ordered MgS0.5Te0.5 in I-42d, No. 122 was studied in DFT (PBEsol), where its G_VRH equals 14.45 GPa, its Hill Young's modulus E_H equals 39.25 GPa, its elastic tensor component C11 equals 57.23 GPa, its elastic tensor component C12 equals 40.81 GPa and its elastic tensor component C13 equals 41.03 GPa.
BiSr3O6 in R-3, No. 148 (uniaxially strained by -1% along [0001]) was studied in DFT (PBEsol), where its strain energy per atom equals 0.550 meV/atom and its uniaxial tensile stress (negative in compression) equals -0.885 GPa.
Al2CuIr4Mn in P4/mmm, No. 123 (fixed MnIr4CuGa2 cell) was studied in DFT (r2SCAN), where its density of states within about 0.4 eV of the Fermi energy equals 0.602 states/eV per atom and its highest spin moment of any atom equals 3.665 Bohr magnetons.
Within DFT (r2SCAN), CaOF in C2/m, No. 12 is found to have a volume per atom of 13 Å^3/atom.
Within DFT (r2SCAN), InNi2Np2 in P4/mbm, No. 127 (remark: not the ground state) is found to have a magnetic moment per atom of 1.5 μ_B/atom.
Ga2Ru3Nb3 in R3m, No. 160 was studied in PET-MAD-S 1.6 (machine-learned potential) (remark: without LO-TO splitting), where its highest optical phonon frequency at Γ equals 237 cm⁻¹.
Within AM05, Cu3Co2Hf3 in P-62m, No. 189 (remark: doubtful: it includes the strain energy of another functional's geometry) is found to have an enthalpy of formation of -0.2 eV per atom.
åkermanite (MgCa2Si2O7) was studied in DD-PBE0, where its calculated direct band gap equals 8.371 eV and its median optical transition energy E_med equals 15.10 eV.
ScYTe in P4/nmm, No. 129 was studied in SG4, where its volume per atom equals 24 Å^3/atom.
CFN in Pmmn, No. 59 (P = 1.5 GPa) was studied in LAK, where its hole conductivity effective mass (directional harmonic mean) equals 1.817 m₀.
Within DFT (r2SCAN), SnAgMn2S4 in I-4, No. 82 is found to have a calculated density of 4.112 g cm⁻³, an average nearest-neighbor distance of 2.442 angstrom, a unit cell dimension a of 5.689 angstrom, a cell length c of 11.60 angstrom and an avg. NN distance at the S site (4 neighbors) of 2.482 angstrom.
Within LDA (VWN), CoPtPdCu in P4mm (spins parallel) is found to have a magnetic moment per atom of 0.6 μ_B/atom.
2H-ScCuO2 in P63/mmc (+1.5% uniaxial strain along [0001]) was studied in hybrid DFT (HSE06), where its mean transverse strain ε_trans equals -0.455 %.
Within HISS, Zn2BaSi in R3m, No. 160 is found to have a calculated E_g of 0.0 eV.
Within TPSS, Ag2SrGeO4 in I222, No. 23 is found to have a density of states within about 0.2 eV of the Fermi energy of 0.039 states/eV per atom.
Within hybrid DFT (HSE06), ordered Hg0.5Zn0.5O in R-3m, No. 166 ((10-10) biaxial strain, ε = -1.6%) (remark: doubtful: a label or description may not fit the structure that was computed) is found to have a calculated E_g of 2.4 eV.
Within DFT (PBEsol), SnCd3STe3 in P3m1 is found to have a volume per atom of 33 Å^3/atom.
Within DFT (PBEsol), Zn2Ge3O8 in C2/m (remark: without LO-TO splitting) is found to have a highest optical phonon frequency at Γ of 742 cm⁻¹.
ilmenite-type TiZnO3 ((0001) biaxial strain, ε = +1%) was studied in DFT (PBEsol), where its volume per atom equals 10 Å^3/atom.
CuBa2O3 in Immm, No. 71 (uniaxially strained by +2.4% along [010]) was studied in SCAN+rVV10, where its density of states within about 0.2 eV of the Fermi energy equals 0.116 states/eV per atom.
LaCo in P63/mmc (+0.5% biaxial strain in the (0001) plane) was studied in PBEsol+DMFT, where its largest paramagnetic-state d-shell local moment at long times equals 0.448 Bohr magnetons, its largest instantaneous d-shell moment m_inst equals 1.476 Bohr magnetons and its quasi-particle mass in units of the bare band mass equals 1.786.
ordered Rb2MgSn0.5Si0.5 in Amm2, No. 38 (fixed Cs4Mg2SnSi cell) was studied in GW (G0W0@r²SCAN), where its calculated E_g equals 0.4 eV.
Within r²SCAN+D3(BJ), C3H3IN2O3 in P21/m, No. 11 (P = 4.5 GPa) is found to have a volume per atom of 10 Å^3/atom.
Ni3In in P63/mmc (+3% biaxial strain in the (0001) plane) was studied in CHGNet 0.3.0 (machine-learned potential), where its volume per atom equals 13 Å^3/atom.